First-principles data

LiBrF6 (space group R-3m, no. 166) | HSE (remark: doubtful: two programs disagree under PBEsol) | mean distance from the Li site to its 12 nearest neighbours: 3.022 Å
Li9Zn2 (space group C2/m, no. 12) | r²SCAN | mean distance from the Li site to its 12 nearest neighbours: 2.921 Å
MnAu6Li (space group C2/m, no. 12) | GGA-PBEsol | mean distance from the Li site to its 12 nearest neighbours: 2.832 Å
Fe2Li6CuAg (space group Cm) | r²SCAN | mean distance from the Li site to its 12 nearest neighbours: 2.813 Å